* Sr2CoTeSe5 [I-4m2, No. 119]: DFT-r2SCAN density ρ 5.34 g cm⁻³, decomposition energy (negative if stable) 171 meV per atom, cohesive energy Ec 3.58 eV atom⁻¹, D(EF) 0.35 per eV per atom
* La8Ti5Tc3O28 [R-3m, No. 166]: r2SCAN+U G 89 GPa, modulus of elasticity in tension 228 GPa
* MgCr2ZrTe5 [Cm, No. 8]: r2SCAN+rVV10 (remark: the magnetic order is undecided) net magnetic moment μ 0.8 Bohr magnetons per atom
* TiAuP [P2_1/m, No. 11], without spin polarization: r2SCAN+rVV10 formation enthalpy -0.8 eV atom⁻¹
* Co2Zr2TaN5 [P2_1/m, No. 11]: DFT-r2SCAN maximum local moment m_max 1.89 μB, saturation magnetisation μ_0M_s 0.00 T, magnitude of the spin polarisation P at the Fermi energy 0.00 %
* TiRuS3 [Pna2_1, No. 33]: r2SCAN+rVV10 net magnetic moment μ 0.0 Bohr magnetons per atom
* CsLiGe2 [Fd-3m, No. 227]: DFT-r2SCAN net magnetic moment μ 0.0 Bohr magnetons per atom
* Ta19Ir18Cu3 [P4/mmm, No. 123]: DFT-r2SCAN net magnetic moment μ 0.0 Bohr magnetons per atom
* Ta3Pt4C [Ama2]: DFT-r2SCAN density ρ 18.54 g cm⁻³, decomposition energy (negative if stable) 79 meV per atom, cohesive energy Ec 7.48 eV atom⁻¹, D(EF) 0.36 per eV per atom
* Cr3Ta7O19 [Pm, No. 6]: DFT-r2SCAN net magnetic moment μ 0.0 Bohr magnetons per atom
* Hf3Fe3Ga2Ge [P-62m, No. 189]: DFT-r2SCAN density ρ 10.69 g cm⁻³, decomposition energy (negative if stable) 55 meV per atom, cohesive energy Ec 5.14 eV atom⁻¹, D(EF) 0.54 per eV per atom
* LiBeGe14Bi [F-43m, No. 216]: DFT-r2SCAN incompressibility 64 GPa
* Sc3Sn4B [I-4m2, No. 119]: DFT-r2SCAN mean atomic volume 23 Å³/atom
* Ta2MoN5 [P21/c], no spin: DFT-r2SCAN formation enthalpy -0.9 eV atom⁻¹
* MnAlO2 [R-3m], (0001) surface: DFT-r2SCAN surface energy 1.6 J m-2
* FeRhAl2 [P4/nmm]: DFT-r2SCAN formation enthalpy -0.7 eV atom⁻¹
* AlF [P4/nmm, No. 129]: DFT-r2SCAN net magnetic moment μ 0.0 Bohr magnetons per atom
* Li27Mg6Mn5N22 [P1, No. 1]: r2SCANh (remark: the magnetic order is undecided) maximum local moment m_max 1.61 μB, saturation magnetisation μ_0M_s 0.16 T, E(lowest non-FM order) − E(FM) 1 meV per magnetic atom
* LaYTiO5 [P2_1/c, No. 14]: r2SCAN+rVV10 calculated energy band gap 3.0 eV
* LiMg3Sb3 [P2_1/m, No. 11]: r2SCAN+rVV10 mean atomic volume 26 Å³/atom
* GaGeBi2 [Pm]: r2SCAN+rVV10 mean atomic volume 31 Å³/atom
* Ge2Te [Cmcm, No. 63]: r2SCAN+rVV10 G 21 GPa, modulus of elasticity in tension 53 GPa
* Mn4CN [I-4m2, No. 119]: optB86b-vdW net magnetic moment μ 0.0 Bohr magnetons per atom
* bct Sn [I4/mmm]: DFT-r2SCAN density ρ 7.22 g cm⁻³, decomposition energy (negative if stable) 234 meV per atom, cohesive energy Ec 2.99 eV atom⁻¹, D(EF) 0.50 per eV per atom [expt.: Sn (I41/amd): cohesive energy = 3.12 eV per atom (heats of formation); Sn (β (white, body-centred tetragonal), I41/amd): density = 7.29 g/cm³]
* CoInO3 [Pnma, No. 62], without spin polarization: r2SCAN+U mean atomic volume 10 Å³/atom
* NiHf2GeTe5 [P-3m1]: r2SCAN+rVV10 maximum local moment m_max 0.35 μB, saturation magnetisation μ_0M_s 0.01 T, magnitude of the spin polarisation P at the Fermi energy 9 %, E(lowest non-FM order) − E(FM) 7 meV per magnetic atom
* GeV3OS4 [P-1]: r2SCAN+rVV10 mean atomic volume 16 Å³/atom
* Hf6O12(O2) [P-1, No. 2]: r2SCAN+rVV10 density ρ 8.94 g cm⁻³, cohesive energy Ec 7.42 eV atom⁻¹
* La2NbO5 [C2/m, No. 12]: DFT-r2SCAN maximum local moment m_max 0.30 μB, saturation magnetisation μ_0M_s 0.00 T, E(lowest non-FM order) − E(FM) -7 meV per magnetic atom
* BAsO3Se [P2_1, No. 4]: DFT-r2SCAN density ρ 3.38 g cm⁻³, decomposition energy (negative if stable) 15 meV per atom, cohesive energy Ec 4.92 eV atom⁻¹
* MnRu3Si4 [P1, No. 1]: DFT-r2SCAN G 109 GPa, modulus of elasticity in tension 278 GPa
* Ir2NbGa [I4/mmm, No. 139]: DFT-r2SCAN density ρ 15.12 g cm⁻³, decomposition energy (negative if stable) 21 meV per atom, cohesive energy Ec 6.50 eV atom⁻¹, D(EF) 0.23 per eV per atom